Computed values

| Formula | Symmetry | System | Method | Substitution energy [eV] |
|---|---|---|---|---|
| orthorhombic Cr2Co3Ni3 | Pmmm | Ag dopant on a Ni site (next to 6 Co, 4 Cr and 2 Ni), 1 in 12 | MACE-MPA-0 (machine-learned potential) | 1.89 |
| monoclinic TiSn3S6Se2 | C2 | Te dopant on a Se site, 1 in 4 | DFT-r2SCAN | 0.63 |